Relaxed structures from a DFT study of N on P's site at the In core of the 30° Shockley partial in InP (F-43m)

They can include metastable forms and reference structures, such as a clean host or a free molecule. Learned potentials proposed many of the starting structures, and made any amorphous part.

The defect in the dipole's cell (In288NP287), relaxed in r2SCAN:
576
Lattice="22.3452 -20.4671 0.9988 21.172 20.4671 -0.9253 0 0 16.707" pbc="T T T"
P 13.005 9.793 -0.408
P 27.516 9.771 -0.254
In 15.434 10.637 -0.276
In 29.912 10.635 -0.341
P 15.465 13.2 -0.251
P 17.897 6.39 -0.228
P 25.147 6.371 -0.193
In 20.317 7.226 -0.192
In 27.555 7.214 -0.248
P 20.286 9.782 -0.207
In 22.7 10.627 -0.202
P 22.699 13.184 -0.162
In 17.89 14.046 -0.173
In 25.106 14.033 -0.197
In 25.232 3.815 -0.135
In 32.521 3.794 -0.106
P 17.96 16.604 -0.079
P 25.129 16.589 -0.113
In 20.384 17.47 -0.056
In 15.861 0.443 0.033
In 22.944 0.412 0.021
P 13.523 -0.48 0.14
In 28.002 -2.98 0.233
In 13.55 -3.036 0.294
P 32.967 -3.732 0.356
In 11.177 -6.57 0.486
In 32.948 -6.312 0.481
P 11.227 -4.053 0.496
P 8.739 -7.289 0.621
In 6.346 -3.01 0.741
In 35.381 -2.866 0.843
P 6.391 -0.445 0.875
In 4.056 0.467 0.996
P 42.953 -0.439 1.102
In 40.558 0.426 1.168
P 4.4 3.003 1.248
P 35.556 -0.31 1.26
In 6.854 3.833 1.307
P 6.919 6.39 1.422
P 9.975 -0.638 1.633
In 35.643 3.808 1.558
P 35.916 6.373 1.567
In 9.358 7.209 1.616
P 11.893 2.923 1.718
N 33.534 3.173 1.735
In 31.156 7.291 1.699
P 31.132 9.833 1.733
In 11.795 10.679 1.661
In 14.304 3.828 1.844
P 14.245 6.385 1.762
P 28.771 6.382 1.829
P 16.653 9.79 1.822
In 26.314 10.623 1.841
In 28.832 3.817 1.895
P 21.528 6.376 1.904
In 16.671 7.232 1.851
In 23.941 7.221 1.895
P 23.906 9.778 1.884
In 19.075 10.634 1.88
P 19.091 13.192 1.919
P 26.306 13.18 1.877
In 21.506 14.044 1.936
P 31.356 -0.37 1.962
P 19.19 2.977 1.953
P 26.434 2.967 1.961
In 21.607 3.821 1.969
P 21.563 16.603 2.03
In 23.975 17.467 2.002
P 24.176 -0.445 2.107
In 12.245 0.411 2.143
In 19.351 0.427 2.133
In 26.576 0.413 2.069
P 16.949 -0.426 2.184
P 19.506 -17.483 2.305
In 21.916 -16.619 2.254
P 21.999 -14.061 2.338
In 24.416 -13.209 2.342
In 21.99 -6.4 2.339
P 21.929 -3.843 2.262
In 17.104 -2.98 2.299
In 24.343 -2.996 2.268
In 33.524 0.988 2.288
In 17.155 -13.239 2.402
P 17.182 -10.673 2.429
P 24.446 -10.648 2.372
In 19.592 -9.813 2.377
In 26.868 -9.797 2.416
P 19.577 -7.252 2.359
P 26.868 -7.235 2.383
In 14.753 -6.405 2.449
P 14.71 -3.847 2.409
P 29.264 -3.804 2.352
In 31.685 -2.886 2.381
In 29.292 -6.369 2.456
In 9.963 -3.104 2.479
P 31.727 -10.682 2.56
In 12.376 -9.819 2.569
P 12.358 -7.268 2.611
P 34.163 -7.212 2.594
In 7.535 -6.442 2.719
In 36.593 -6.373 2.815
P 7.56 -3.889 2.778
In 7.823 0.429 2.805
P 36.644 -3.808 2.899
In 39.097 -3.001 3.013
P 2.968 -0.439 3.103
P 39.345 -0.451 3.232
In 0.577 0.435 3.163
In 36.951 0.38 3.333
P 8.132 2.93 3.379
P 37.004 2.964 3.55
In 32.516 3.913 3.591
In 10.591 3.727 3.745
P 10.584 6.312 3.727
In 34.774 7.278 3.663
P 32.371 6.453 3.751
In 13.001 7.217 3.833
P 13.005 9.791 3.769
In 29.929 10.65 3.837
P 30.118 2.979 3.924
In 27.564 7.233 3.914
P 27.527 9.789 3.921
In 15.429 10.648 3.897
P 15.449 13.214 3.918
P 15.529 2.972 3.97
In 17.959 3.819 4.027
In 25.231 3.821 4.043
P 17.89 6.376 3.951
P 25.157 6.378 3.98
In 20.311 7.222 3.988
P 20.288 9.781 3.97
In 22.703 10.631 3.976
P 22.716 13.192 4.014
In 17.878 14.046 4.007
In 25.125 14.048 3.981
In 30.133 0.405 4.067
P 22.826 2.971 4.066
P 17.937 16.604 4.107
P 25.19 16.611 4.062
In 20.358 17.467 4.125
P 20.586 -0.437 4.207
P 27.748 -0.445 4.187
In 15.662 0.427 4.236
In 22.982 0.419 4.188
P 23.116 -17.474 4.338
In 25.539 -16.613 4.343
In 20.723 -2.989 4.345
In 18.244 -16.632 4.374
P 25.623 -14.056 4.435
In 20.781 -13.215 4.428
P 23.21 -7.244 4.434
In 18.379 -6.396 4.449
P 18.321 -3.841 4.38
P 25.573 -3.843 4.374
In 27.994 -2.987 4.413
P 13.222 -0.435 4.369
P 18.37 -14.071 4.476
In 28.049 -13.208 4.501
P 20.807 -10.654 4.463
P 28.09 -10.645 4.516
In 16.003 -9.802 4.527
In 23.222 -9.802 4.456
P 15.977 -7.249 4.519
In 25.631 -6.399 4.459
P 32.991 -3.723 4.529
In 13.476 -2.987 4.476
P 13.602 -10.65 4.625
In 30.517 -9.791 4.627
P 30.533 -7.217 4.564
In 11.115 -6.361 4.674
In 32.952 -6.307 4.652
P 11.058 -3.768 4.69
P 8.735 -7.263 4.8
In 6.434 -3.003 4.91
In 35.449 -2.964 5.015
P 6.735 -0.442 4.999
In 4.288 0.426 5.138
In 33.596 0.734 5.108
P 42.865 -0.44 5.29
In 40.472 0.431 5.367
P 4.437 2.981 5.413
P 35.804 -0.462 5.461
In 6.877 3.816 5.464
P 6.929 6.379 5.584
In 35.951 3.907 5.7
P 35.977 6.457 5.744
P 33.551 3.176 5.821
In 9.361 7.208 5.784
In 11.793 10.679 5.836
P 11.841 2.888 5.926
P 14.231 6.362 5.944
In 31.167 7.245 5.873
P 31.14 9.8 5.9
In 14.276 3.797 6.033
In 28.876 3.828 6.004
P 28.771 6.384 5.993
In 16.659 7.221 6.025
P 16.648 9.783 5.993
In 26.315 10.615 6.019
P 31.487 -0.363 6.142
P 19.198 2.977 6.128
P 26.464 2.975 6.12
In 21.612 3.821 6.146
P 21.533 6.376 6.08
In 23.946 7.218 6.069
P 23.905 9.775 6.061
In 19.072 10.628 6.055
P 19.093 13.187 6.089
P 26.3 13.171 6.061
In 21.508 14.044 6.107
P 21.57 16.603 6.192
In 23.98 17.476 6.159
P 16.971 -0.436 6.281
P 24.164 -0.441 6.298
In 19.367 0.426 6.268
In 26.558 0.421 6.266
In 21.887 -16.618 6.422
P 21.932 -3.836 6.447
In 24.347 -2.991 6.449
P 19.466 -17.475 6.455
P 21.988 -14.06 6.511
In 24.404 -13.202 6.519
P 24.443 -10.643 6.547
P 19.585 -7.234 6.543
In 21.998 -6.391 6.52
P 14.711 -3.858 6.535
P 29.27 -3.806 6.524
In 17.103 -2.989 6.454
In 17.204 -13.183 6.581
P 17.205 -10.63 6.614
In 19.613 -9.79 6.558
In 26.866 -9.795 6.595
P 26.869 -7.233 6.559
In 14.759 -6.414 6.606
In 29.294 -6.37 6.633
In 31.693 -2.89 6.555
In 12.103 0.403 6.565
P 31.727 -10.683 6.732
In 12.375 -9.828 6.707
P 12.36 -7.279 6.7
P 34.159 -7.214 6.77
In 7.53 -6.458 6.91
In 9.926 -3.104 6.919
In 36.592 -6.395 7.013
P 7.528 -3.91 7.001
P 36.641 -3.838 7.122
In 39.08 -2.991 7.204
P 2.997 -0.427 7.19
In 7.678 0.444 7.233
In 0.598 0.436 7.276
P 39.287 -0.438 7.455
In 36.891 0.456 7.592
P 8.085 2.965 7.582
P 9.931 -0.63 7.744
P 37.089 3.009 7.777
In 34.769 7.288 7.848
In 10.557 3.745 7.942
P 10.573 6.324 7.906
P 13.004 9.792 7.945
In 32.379 3.924 7.957
P 32.36 6.471 7.97
In 12.995 7.22 8.009
In 29.924 10.614 8.006
P 15.561 2.978 8.143
P 30.019 3.004 8.129
P 17.898 6.391 8.126
In 27.566 7.208 8.097
P 20.286 9.783 8.147
P 27.523 9.765 8.097
In 15.433 10.634 8.076
P 15.464 13.195 8.1
In 30.205 0.458 8.191
P 22.836 2.969 8.241
In 17.977 3.839 8.2
In 25.25 3.814 8.211
P 25.157 6.369 8.157
In 20.32 7.227 8.164
In 22.702 10.626 8.154
P 22.699 13.183 8.192
In 17.888 14.044 8.18
In 25.107 14.031 8.159
P 25.128 16.588 8.242
P 27.806 -0.43 8.335
P 17.961 16.602 8.273
In 20.384 17.47 8.297
P 20.544 -0.429 8.391
In 15.861 0.443 8.387
In 22.951 0.415 8.373
P 23.115 -17.473 8.495
In 25.543 -16.617 8.497
P 25.584 -3.835 8.549
In 20.707 -2.982 8.522
P 13.523 -0.48 8.494
In 18.319 -16.618 8.586
P 25.624 -14.059 8.599
In 20.795 -13.205 8.612
P 20.819 -10.646 8.642
In 23.232 -9.797 8.636
P 23.218 -7.239 8.611
In 18.367 -6.387 8.628
In 25.637 -6.392 8.636
P 18.299 -3.829 8.559
In 13.55 -3.037 8.648
In 28.005 -2.975 8.583
P 18.389 -14.058 8.657
In 28.054 -13.223 8.666
P 28.089 -10.657 8.689
In 15.988 -9.79 8.708
P 15.958 -7.233 8.702
P 30.529 -7.227 8.741
P 32.974 -3.737 8.712
P 13.579 -10.623 8.805
In 30.515 -9.801 8.802
In 11.179 -6.572 8.841
In 32.948 -6.317 8.831
P 11.227 -4.055 8.85
P 8.744 -7.305 8.972
In 6.346 -3.013 9.097
In 35.412 -2.922 9.2
P 6.39 -0.447 9.229
In 4.054 0.467 9.349
P 42.95 -0.438 9.452
In 40.553 0.425 9.515
P 35.608 -0.39 9.632
P 4.393 3.003 9.6
In 6.848 3.832 9.66
P 6.916 6.389 9.774
In 35.918 3.889 9.89
P 35.971 6.44 9.92
P 9.974 -0.64 9.988
In 9.355 7.207 9.969
In 11.793 10.675 10.015
P 11.892 2.922 10.072
P 33.512 3.144 10.074
P 14.244 6.385 10.116
In 31.156 7.277 10.076
P 31.138 9.823 10.094
In 14.304 3.828 10.197
In 28.848 3.82 10.249
P 28.773 6.379 10.187
In 16.67 7.232 10.205
In 23.951 7.216 10.249
P 16.652 9.79 10.177
P 23.912 9.774 10.238
In 19.074 10.634 10.234
In 26.323 10.616 10.196
P 26.309 13.174 10.231
P 31.272 -0.451 10.325
P 19.201 2.98 10.307
P 26.447 2.967 10.314
In 21.622 3.821 10.324
P 21.536 6.376 10.258
P 19.089 13.192 10.273
In 21.505 14.044 10.29
In 26.59 0.413 10.417
P 21.561 16.603 10.384
In 23.973 17.467 10.356
P 16.952 -0.424 10.537
P 24.186 -0.44 10.458
In 12.244 0.41 10.497
In 19.354 0.429 10.485
In 21.925 -16.621 10.607
P 21.932 -3.836 10.614
In 24.346 -2.992 10.62
P 19.518 -17.483 10.657
P 22 -14.062 10.691
In 24.416 -13.212 10.696
P 24.443 -10.652 10.726
In 19.61 -9.792 10.731
P 19.585 -7.236 10.712
P 26.857 -7.248 10.737
In 21.997 -6.391 10.692
P 29.236 -3.838 10.706
In 17.106 -2.978 10.652
In 31.656 -2.948 10.74
In 33.507 0.674 10.704
In 17.2 -13.192 10.756
P 17.203 -10.637 10.783
In 26.864 -9.807 10.77
In 14.754 -6.403 10.804
In 29.279 -6.394 10.81
P 14.711 -3.846 10.763
In 9.962 -3.107 10.833
P 31.725 -10.685 10.913
In 12.379 -9.822 10.927
P 34.161 -7.217 10.948
P 12.359 -7.27 10.967
In 7.542 -6.456 11.073
P 7.562 -3.9 11.132
In 36.596 -6.397 11.178
In 7.822 0.429 11.159
P 36.655 -3.838 11.268
In 39.101 -3.008 11.37
P 2.966 -0.439 11.456
In 0.576 0.436 11.515
P 39.366 -0.459 11.589
In 36.975 0.374 11.7
P 8.13 2.93 11.731
P 37.088 2.957 11.941
In 34.779 7.263 12.031
In 10.589 3.727 12.098
P 10.582 6.311 12.081
P 13.004 9.79 12.124
In 32.393 3.966 12.241
P 32.355 6.496 12.171
In 13 7.217 12.186
In 29.938 10.633 12.204
P 15.531 2.972 12.322
P 30.047 2.957 12.333
P 17.891 6.376 12.304
P 25.165 6.374 12.338
In 20.313 7.222 12.339
In 27.573 7.224 12.282
P 20.289 9.78 12.322
P 27.532 9.781 12.279
In 15.429 10.644 12.256
In 22.704 10.63 12.327
P 15.45 13.208 12.285
In 25.126 14.047 12.332
P 22.844 2.972 12.424
In 17.962 3.819 12.378
In 25.256 3.817 12.409
P 22.716 13.191 12.366
In 17.877 14.044 12.363
P 25.19 16.61 12.414
P 27.735 -0.456 12.547
In 22.986 0.419 12.539
In 30.126 0.378 12.456
P 17.937 16.601 12.467
In 20.358 17.466 12.481
P 20.59 -0.435 12.559
In 15.663 0.426 12.589
P 23.111 -17.473 12.7
In 25.535 -16.615 12.7
P 18.322 -3.839 12.734
P 25.564 -3.848 12.728
In 20.725 -2.988 12.699
P 13.223 -0.435 12.723
In 18.305 -16.63 12.759
P 18.384 -14.066 12.832
P 25.621 -14.057 12.79
In 20.791 -13.21 12.786
P 20.811 -10.65 12.818
In 23.225 -9.802 12.811
P 23.207 -7.244 12.789
In 18.38 -6.394 12.804
In 25.627 -6.404 12.814
In 13.476 -2.988 12.831
In 27.983 -2.997 12.768
In 28.047 -13.211 12.855
P 28.088 -10.648 12.87
In 16.002 -9.8 12.883
P 15.977 -7.248 12.874
P 30.532 -7.224 12.918
P 32.99 -3.73 12.888
P 13.604 -10.659 12.982
In 30.516 -9.796 12.981
In 11.115 -6.364 13.029
In 32.951 -6.312 13.008
P 11.059 -3.771 13.044
P 8.739 -7.276 13.158
In 6.434 -3.005 13.259
In 35.456 -2.97 13.371
P 6.734 -0.443 13.351
In 4.288 0.426 13.491
In 33.6 0.664 13.508
P 42.874 -0.441 13.646
In 40.483 0.432 13.725
P 35.843 -0.476 13.833
P 4.438 2.981 13.768
In 6.877 3.817 13.818
P 6.93 6.379 13.938
In 35.94 3.878 14.054
P 35.971 6.433 14.108
In 9.361 7.209 14.139
In 11.794 10.68 14.191
P 11.841 2.888 14.278
P 33.562 3.085 14.34
P 14.231 6.362 14.297
In 31.168 7.24 14.299
P 16.649 9.781 14.349
P 31.14 9.797 14.285
In 14.276 3.797 14.385
In 28.891 3.823 14.434
P 21.532 6.375 14.432
P 28.771 6.379 14.37
In 16.659 7.219 14.378
In 23.945 7.218 14.422
P 23.905 9.774 14.413
In 19.072 10.627 14.408
In 26.313 10.615 14.371
P 19.094 13.186 14.444
P 26.3 13.171 14.413
P 31.466 -0.385 14.532
P 19.198 2.976 14.48
P 26.473 2.973 14.506
In 21.613 3.819 14.497
In 21.509 14.043 14.459
P 21.571 16.603 14.546
In 23.981 17.476 14.512
P 16.971 -0.437 14.634
In 19.367 0.425 14.62
In 26.548 0.417 14.623
P 24.157 -0.444 14.654
In 21.891 -16.619 14.796
P 21.929 -3.839 14.802
In 17.103 -2.99 14.809
In 24.343 -2.994 14.804
P 19.472 -17.477 14.857
P 21.989 -14.061 14.872
In 17.196 -13.194 14.932
In 24.405 -13.203 14.876
P 24.441 -10.645 14.903
In 19.609 -9.795 14.912
In 26.864 -9.799 14.95
P 19.582 -7.238 14.897
P 26.864 -7.239 14.914
In 21.994 -6.394 14.874
P 14.711 -3.86 14.889
P 29.256 -3.818 14.878
In 31.676 -2.906 14.91
In 12.103 0.404 14.918
P 17.201 -10.639 14.968
In 14.758 -6.416 14.961
In 29.288 -6.38 14.986
P 31.727 -10.683 15.088
In 12.374 -9.833 15.061
P 12.36 -7.283 15.055
P 34.159 -7.212 15.128
In 7.529 -6.456 15.26
In 9.926 -3.104 15.272
In 36.589 -6.386 15.374
P 7.528 -3.908 15.352
P 36.632 -3.826 15.492
P 2.999 -0.428 15.545
In 39.075 -2.99 15.56
In 0.602 0.436 15.633
In 7.679 0.445 15.585
P 39.305 -0.439 15.814
P 8.087 2.965 15.934
In 36.918 0.462 15.953
P 9.931 -0.629 16.097
P 37.014 3.012 16.183
In 34.752 7.278 16.208
In 10.559 3.746 16.295
P 10.574 6.325 16.26
P 32.38 6.372 16.366
In 12.997 7.22 16.363
P 15.559 2.977 16.495
P 30.091 2.992 16.545
In 30.176 0.439 16.571
P 22.823 2.966 16.598
In 17.974 3.837 16.55
P 20.538 -0.434 16.745
P 27.785 -0.438 16.696
P 23.124 -17.475 16.86
In 25.549 -16.616 16.855
P 18.296 -3.835 16.913
P 25.581 -3.839 16.905
In 20.704 -2.986 16.877
In 18.261 -16.623 16.969
P 18.375 -14.065 17.013
P 25.627 -14.058 16.955
In 20.784 -13.212 16.969
In 28.056 -13.221 17.022
P 20.812 -10.653 16.996
P 28.09 -10.655 17.044
In 23.226 -9.801 16.991
P 23.215 -7.243 16.966
In 18.363 -6.393 16.983
In 25.634 -6.395 16.991
In 15.984 -9.802 17.062
P 15.955 -7.243 17.056
P 30.529 -7.223 17.096
P 13.574 -10.634 17.159
In 30.516 -9.797 17.157
